First-principles data

Q: What does DFT-r2SCAN give for interstitial O near the a-HfO₂/a-SiO₂ interface (2.2 Å into the amorphous SiO2 from interface 2, bonded to 1 O + 1 Si at charge 0, bonded to 1 Hf + 1 Si at charge -2) (remark: one site in one model; shallow levels aren't counted; includes a wider rearrangement of the stack)?
A: The lowest-formation-energy charge state with the Fermi level at the valence band edge of amorphous HfO₂ is 0.00 e and the equilibrium charge state at EF = EC in a-HfO₂ is -2 e.